r2SCAN+SOC predicts that LaPdAuAg (R3m) has a density of states N(E) averaged over approximately EF ± 0.2 eV of 0.385 states/eV per atom and an average electron speed at the Fermi level of 5.602 10⁵ m/s.

HSE06 predicts that the (010) face of orthorhombic LaCo2Ga5 (Immm, orthorhombic) (6.8 Å thick) has a density of states N(E) averaged over approximately EF ± 0.2 eV of 0.298 states/eV per atom.